Compound; Space group; Theory; Maximum PM-phase persistent d-shell moment [μ_B]; Instantaneous d-shell moment (maximum over sites) [μ_B]
Ge₂MnTe₄; R3̄m; PBEsol+DMFT; 3.606; 3.757